First-principles data

- ZrNbB₄ (P6/mmm, hexagonal): DFT (r2SCAN) E_form -0.91 eV per atom
- La₃AlP (Cmcm, orthorhombic): DFT (r2SCAN) net spin moment 0.23 μ_B/atom
- LiThB (P6̄2m, hexagonal): phonons alone in r2SCAN, at 300 K electron mean free path λ at 300 K (r2SCAN) 4.0 nm
- ScSn5 (Cmcm), wavelength: 633, thickness: 10: PBEsol, from the optical spectrum Drude plasma frequency 5.85 eV
- Ac₂MgHfO₆ (P2₁/c, monoclinic): hybrid DFT (HSE06) E_form -3.42 eV per atom
- Mg(SCN)2 (P21/c): DFT (r2SCAN) V/N 19.0 Å^3/atom
- ThSbTe₂ (Amm2, orthorhombic): rev-vdW-DF2 net spin moment 0.00 μ_B/atom
- In4Sn (R-3m): DFT (r2SCAN) crystal density 7.16 g cm⁻³, energy relative to competing phases 22 meV atom⁻¹, cohesion energy 2.55 eV per atom, density of states at the Fermi level 0.41 per eV per atom